Calculated properties

Calculations on kesterite-type Cu2ZnSnS4 ((001) in-plane biaxial strain of +3.6%) with HSE06 yield a theoretical Eg (direct) of 1.315 eV, an energy relative to the unstrained structure of 12.36 meV per atom and an average in-plane stress (σxx + σyy)/2 (tensile > 0) of 2.639 GPa.